Crystal	Symmetry	System	Theory	Remark	Result
tetragonal ordered Mg0.5Hg0.5Te	I-42d	temperature: 300, mass of: Hg, mass: 107.9	Boltzmann equation in r2SCAN+rVV10, with Hg's mass set to 107.9	-	directionally averaged κ_L at room temperature from the r2SCAN phonon BTE with one element's mass altered 0.99 W m⁻¹ K⁻¹; largest eigenvalue of κ_lat (r2SCAN, phonon BTE, T = 300 K, one element's mass altered) 1.00 W m⁻¹ K⁻¹; smallest principal component of the lattice thermal conductivity tensor at room temperature from the Boltzmann transport equation with r²SCAN and a modified mass for one element 0.97 W m⁻¹ K⁻¹; ratio of maximum to minimum directional lattice thermal conductivity at room temperature from the Boltzmann transport equation with r2SCAN and an altered atomic mass for one element 1.03; direction-averaged κ_L at room temperature without isotope scattering (r2SCAN phonon BTE, modified atomic mass for one element) 1.00 W m⁻¹ K⁻¹; r²SCAN BTE mode-averaged phonon linewidth normalized by frequency at room temperature with mass substitution on one element 3.90 %
monoclinic ordered Sn0.375Ge0.5Si0.125	C2	temperature: 300, mass of: Si, mass: 118.7	Boltzmann equation in r2SCAN+rVV10, with Si's mass set to 118.7	-	directionally averaged κ_L at room temperature from the r2SCAN phonon BTE with one element's mass altered 25.16 W m⁻¹ K⁻¹; largest eigenvalue of κ_lat (r2SCAN, phonon BTE, T = 300 K, one element's mass altered) 25.94 W m⁻¹ K⁻¹; smallest principal component of the lattice thermal conductivity tensor at room temperature from the Boltzmann transport equation with r²SCAN and a modified mass for one element 24.60 W m⁻¹ K⁻¹; ratio of maximum to minimum directional lattice thermal conductivity at room temperature from the Boltzmann transport equation with r2SCAN and an altered atomic mass for one element 1.05; direction-averaged κ_L at room temperature without isotope scattering (r2SCAN phonon BTE, modified atomic mass for one element) 26.62 W m⁻¹ K⁻¹; r²SCAN BTE mode-averaged phonon linewidth normalized by frequency at room temperature with mass substitution on one element 0.47 %
trigonal SnAlAsO6	P312	temperature: 300, mass of: Al, mass: 75.0	Boltzmann equation in r2SCAN, with Al's mass set to 75	-	directionally averaged κ_L at room temperature from the r2SCAN phonon BTE with one element's mass altered 30.26 W m⁻¹ K⁻¹; largest eigenvalue of κ_lat (r2SCAN, phonon BTE, T = 300 K, one element's mass altered) 30.41 W m⁻¹ K⁻¹; smallest principal component of the lattice thermal conductivity tensor at room temperature from the Boltzmann transport equation with r²SCAN and a modified mass for one element 30.18 W m⁻¹ K⁻¹; ratio of maximum to minimum directional lattice thermal conductivity at room temperature from the Boltzmann transport equation with r2SCAN and an altered atomic mass for one element 1.01; direction-averaged κ_L at room temperature without isotope scattering (r2SCAN phonon BTE, modified atomic mass for one element) 30.83 W m⁻¹ K⁻¹; r²SCAN BTE mode-averaged phonon linewidth normalized by frequency at room temperature with mass substitution on one element 0.78 %
chalcopyrite zinc germanium phosphide	I-42d	temperature: 300, mass of: Ge, mass: 28.1	Boltzmann equation in r2SCAN, with Ge's mass set to 28.1	-	directionally averaged κ_L at room temperature from the r2SCAN phonon BTE with one element's mass altered 28.82 W m⁻¹ K⁻¹; largest eigenvalue of κ_lat (r2SCAN, phonon BTE, T = 300 K, one element's mass altered) 29.73 W m⁻¹ K⁻¹; smallest principal component of the lattice thermal conductivity tensor at room temperature from the Boltzmann transport equation with r²SCAN and a modified mass for one element 28.36 W m⁻¹ K⁻¹; ratio of maximum to minimum directional lattice thermal conductivity at room temperature from the Boltzmann transport equation with r2SCAN and an altered atomic mass for one element 1.05; direction-averaged κ_L at room temperature without isotope scattering (r2SCAN phonon BTE, modified atomic mass for one element) 29.74 W m⁻¹ K⁻¹; r²SCAN BTE mode-averaged phonon linewidth normalized by frequency at room temperature with mass substitution on one element 0.74 %
In2AsP	P-4m2	temperature: 300, mass of: P, mass: 1.0	Boltzmann equation in r2SCAN+rVV10, with P's mass set to 1	-	directionally averaged κ_L at room temperature from the r2SCAN phonon BTE with one element's mass altered 36.78 W m⁻¹ K⁻¹; largest eigenvalue of κ_lat (r2SCAN, phonon BTE, T = 300 K, one element's mass altered) 37.67 W m⁻¹ K⁻¹; smallest principal component of the lattice thermal conductivity tensor at room temperature from the Boltzmann transport equation with r²SCAN and a modified mass for one element 35.01 W m⁻¹ K⁻¹; ratio of maximum to minimum directional lattice thermal conductivity at room temperature from the Boltzmann transport equation with r2SCAN and an altered atomic mass for one element 1.08; direction-averaged κ_L at room temperature without isotope scattering (r2SCAN phonon BTE, modified atomic mass for one element) 36.89 W m⁻¹ K⁻¹; r²SCAN BTE mode-averaged phonon linewidth normalized by frequency at room temperature with mass substitution on one element 1.00 %
rhombohedral ordered Ga0.5Al0.5F3	R-3	temperature: 300, grain: 20, mass of: Ga, mass: 27.0	Boltzmann equation in r2SCAN, with Ga's mass set to 27	-	directionally averaged κ_L at room temperature from the r2SCAN phonon BTE with one element's mass altered 14.74 W m⁻¹ K⁻¹; largest eigenvalue of κ_lat (r2SCAN, phonon BTE, T = 300 K, one element's mass altered) 18.64 W m⁻¹ K⁻¹; smallest principal component of the lattice thermal conductivity tensor at room temperature from the Boltzmann transport equation with r²SCAN and a modified mass for one element 12.79 W m⁻¹ K⁻¹; ratio of maximum to minimum directional lattice thermal conductivity at room temperature from the Boltzmann transport equation with r2SCAN and an altered atomic mass for one element 1.46; direction-averaged κ_L at room temperature without isotope scattering (r2SCAN phonon BTE, modified atomic mass for one element) 14.75 W m⁻¹ K⁻¹; r²SCAN BTE mode-averaged phonon linewidth normalized by frequency at room temperature with mass substitution on one element 1.25 %
orthorhombic Ta2CaO4	Pbcm	temperature: 300, mass of: O, mass: 64.0	Boltzmann equation in r2SCAN, with O's mass set to 64	-	directionally averaged κ_L at room temperature from the r2SCAN phonon BTE with one element's mass altered 21.21 W m⁻¹ K⁻¹; largest eigenvalue of κ_lat (r2SCAN, phonon BTE, T = 300 K, one element's mass altered) 28.95 W m⁻¹ K⁻¹; smallest principal component of the lattice thermal conductivity tensor at room temperature from the Boltzmann transport equation with r²SCAN and a modified mass for one element 6.24 W m⁻¹ K⁻¹; ratio of maximum to minimum directional lattice thermal conductivity at room temperature from the Boltzmann transport equation with r2SCAN and an altered atomic mass for one element 4.64; direction-averaged κ_L at room temperature without isotope scattering (r2SCAN phonon BTE, modified atomic mass for one element) 21.52 W m⁻¹ K⁻¹; r²SCAN BTE mode-averaged phonon linewidth normalized by frequency at room temperature with mass substitution on one element 0.39 %
HgZn2Sb3	P21/c	temperature: 300, mass of: Hg, mass: 112.4	Boltzmann equation in r2SCAN, with Hg's mass set to 112.4	-	directionally averaged κ_L at room temperature from the r2SCAN phonon BTE with one element's mass altered 1.04 W m⁻¹ K⁻¹; largest eigenvalue of κ_lat (r2SCAN, phonon BTE, T = 300 K, one element's mass altered) 1.30 W m⁻¹ K⁻¹; smallest principal component of the lattice thermal conductivity tensor at room temperature from the Boltzmann transport equation with r²SCAN and a modified mass for one element 0.72 W m⁻¹ K⁻¹; ratio of maximum to minimum directional lattice thermal conductivity at room temperature from the Boltzmann transport equation with r2SCAN and an altered atomic mass for one element 1.80; direction-averaged κ_L at room temperature without isotope scattering (r2SCAN phonon BTE, modified atomic mass for one element) 1.04 W m⁻¹ K⁻¹; r²SCAN BTE mode-averaged phonon linewidth normalized by frequency at room temperature with mass substitution on one element 5.95 %
monoclinic PdAsP	Cc	temperature: 300, mass of: P, mass: 74.9	Boltzmann equation in r2SCAN, with P's mass set to 74.9	-	directionally averaged κ_L at room temperature from the r2SCAN phonon BTE with one element's mass altered 25.34 W m⁻¹ K⁻¹; largest eigenvalue of κ_lat (r2SCAN, phonon BTE, T = 300 K, one element's mass altered) 33.05 W m⁻¹ K⁻¹; smallest principal component of the lattice thermal conductivity tensor at room temperature from the Boltzmann transport equation with r²SCAN and a modified mass for one element 13.58 W m⁻¹ K⁻¹; ratio of maximum to minimum directional lattice thermal conductivity at room temperature from the Boltzmann transport equation with r2SCAN and an altered atomic mass for one element 2.43; direction-averaged κ_L at room temperature without isotope scattering (r2SCAN phonon BTE, modified atomic mass for one element) 26.00 W m⁻¹ K⁻¹; r²SCAN BTE mode-averaged phonon linewidth normalized by frequency at room temperature with mass substitution on one element 0.30 %
KYMg4S6	R-3m	temperature: 300, mass of: Y, mass: 175.0	Boltzmann equation in r2SCAN, with Y's mass set to 175	-	directionally averaged κ_L at room temperature from the r2SCAN phonon BTE with one element's mass altered 8.25 W m⁻¹ K⁻¹; largest eigenvalue of κ_lat (r2SCAN, phonon BTE, T = 300 K, one element's mass altered) 11.30 W m⁻¹ K⁻¹; smallest principal component of the lattice thermal conductivity tensor at room temperature from the Boltzmann transport equation with r²SCAN and a modified mass for one element 2.16 W m⁻¹ K⁻¹; ratio of maximum to minimum directional lattice thermal conductivity at room temperature from the Boltzmann transport equation with r2SCAN and an altered atomic mass for one element 5.24; direction-averaged κ_L at room temperature without isotope scattering (r2SCAN phonon BTE, modified atomic mass for one element) 8.45 W m⁻¹ K⁻¹; r²SCAN BTE mode-averaged phonon linewidth normalized by frequency at room temperature with mass substitution on one element 1.08 %
tetragonal Be2LiBO4	I-4	temperature: 300, mass of: Li, mass: 21.0	Boltzmann equation in r2SCAN, with Li's mass set to 21	-	directionally averaged κ_L at room temperature from the r2SCAN phonon BTE with one element's mass altered 61.14 W m⁻¹ K⁻¹; largest eigenvalue of κ_lat (r2SCAN, phonon BTE, T = 300 K, one element's mass altered) 61.86 W m⁻¹ K⁻¹; smallest principal component of the lattice thermal conductivity tensor at room temperature from the Boltzmann transport equation with r²SCAN and a modified mass for one element 59.69 W m⁻¹ K⁻¹; ratio of maximum to minimum directional lattice thermal conductivity at room temperature from the Boltzmann transport equation with r2SCAN and an altered atomic mass for one element 1.04; direction-averaged κ_L at room temperature without isotope scattering (r2SCAN phonon BTE, modified atomic mass for one element) 64.85 W m⁻¹ K⁻¹; r²SCAN BTE mode-averaged phonon linewidth normalized by frequency at room temperature with mass substitution on one element 0.43 %
triclinic GaSi2PO2N4	P1	temperature: 300, mass of: Si, mass: 50.4	Boltzmann equation in r2SCAN, with Si's mass set to 50.4	-	directionally averaged κ_L at room temperature from the r2SCAN phonon BTE with one element's mass altered 41.59 W m⁻¹ K⁻¹; largest eigenvalue of κ_lat (r2SCAN, phonon BTE, T = 300 K, one element's mass altered) 45.86 W m⁻¹ K⁻¹; smallest principal component of the lattice thermal conductivity tensor at room temperature from the Boltzmann transport equation with r²SCAN and a modified mass for one element 35.33 W m⁻¹ K⁻¹; ratio of maximum to minimum directional lattice thermal conductivity at room temperature from the Boltzmann transport equation with r2SCAN and an altered atomic mass for one element 1.30; direction-averaged κ_L at room temperature without isotope scattering (r2SCAN phonon BTE, modified atomic mass for one element) 42.10 W m⁻¹ K⁻¹; r²SCAN BTE mode-averaged phonon linewidth normalized by frequency at room temperature with mass substitution on one element 0.59 %
NiPd3O8	R-3m	temperature: 300, mass of: Ni, mass: 72.6	Boltzmann equation in r2SCAN, with Ni's mass set to 72.6	-	directionally averaged κ_L at room temperature from the r2SCAN phonon BTE with one element's mass altered 78.54 W m⁻¹ K⁻¹; largest eigenvalue of κ_lat (r2SCAN, phonon BTE, T = 300 K, one element's mass altered) 78.67 W m⁻¹ K⁻¹; smallest principal component of the lattice thermal conductivity tensor at room temperature from the Boltzmann transport equation with r²SCAN and a modified mass for one element 78.28 W m⁻¹ K⁻¹; ratio of maximum to minimum directional lattice thermal conductivity at room temperature from the Boltzmann transport equation with r2SCAN and an altered atomic mass for one element 1.01; direction-averaged κ_L at room temperature without isotope scattering (r2SCAN phonon BTE, modified atomic mass for one element) 89.78 W m⁻¹ K⁻¹; r²SCAN BTE mode-averaged phonon linewidth normalized by frequency at room temperature with mass substitution on one element 0.20 %
cubic ZnTe (zinc telluride)	F-43m	temperature: 300, mass of: Zn, mass: 9.0	Boltzmann equation in r2SCAN, with Zn's mass set to 9	-	directionally averaged κ_L at room temperature from the r2SCAN phonon BTE with one element's mass altered 35.73 W m⁻¹ K⁻¹; largest eigenvalue of κ_lat (r2SCAN, phonon BTE, T = 300 K, one element's mass altered) 35.73 W m⁻¹ K⁻¹; smallest principal component of the lattice thermal conductivity tensor at room temperature from the Boltzmann transport equation with r²SCAN and a modified mass for one element 35.73 W m⁻¹ K⁻¹; ratio of maximum to minimum directional lattice thermal conductivity at room temperature from the Boltzmann transport equation with r2SCAN and an altered atomic mass for one element 1.00; direction-averaged κ_L at room temperature without isotope scattering (r2SCAN phonon BTE, modified atomic mass for one element) 38.31 W m⁻¹ K⁻¹; r²SCAN BTE mode-averaged phonon linewidth normalized by frequency at room temperature with mass substitution on one element 1.30 %
PdF2	Pa-3	temperature: 300, mass of: Pd, mass: 58.7	Boltzmann equation in r2SCAN, with Pd's mass set to 58.7	without scattering by spins	directionally averaged κ_L at room temperature from the r2SCAN phonon BTE with one element's mass altered 10.52 W m⁻¹ K⁻¹; largest eigenvalue of κ_lat (r2SCAN, phonon BTE, T = 300 K, one element's mass altered) 10.52 W m⁻¹ K⁻¹; smallest principal component of the lattice thermal conductivity tensor at room temperature from the Boltzmann transport equation with r²SCAN and a modified mass for one element 10.52 W m⁻¹ K⁻¹; ratio of maximum to minimum directional lattice thermal conductivity at room temperature from the Boltzmann transport equation with r2SCAN and an altered atomic mass for one element 1.00; direction-averaged κ_L at room temperature without isotope scattering (r2SCAN phonon BTE, modified atomic mass for one element) 10.63 W m⁻¹ K⁻¹; a-axis lattice thermal conductivity κ_lat at room temperature with mass substitution on one element (r2SCAN, phonon BTE) 10.52 W m⁻¹ K⁻¹
tetragonal ordered BeSn0.5Si0.5P2	I-4	temperature: 300, mass of: Sn, mass: 28.1	Boltzmann equation in r2SCAN, with Sn's mass set to 28.1	-	directionally averaged κ_L at room temperature from the r2SCAN phonon BTE with one element's mass altered 72.75 W m⁻¹ K⁻¹; largest eigenvalue of κ_lat (r2SCAN, phonon BTE, T = 300 K, one element's mass altered) 75.73 W m⁻¹ K⁻¹; smallest principal component of the lattice thermal conductivity tensor at room temperature from the Boltzmann transport equation with r²SCAN and a modified mass for one element 66.81 W m⁻¹ K⁻¹; ratio of maximum to minimum directional lattice thermal conductivity at room temperature from the Boltzmann transport equation with r2SCAN and an altered atomic mass for one element 1.13; direction-averaged κ_L at room temperature without isotope scattering (r2SCAN phonon BTE, modified atomic mass for one element) 74.33 W m⁻¹ K⁻¹; r²SCAN BTE mode-averaged phonon linewidth normalized by frequency at room temperature with mass substitution on one element 0.30 %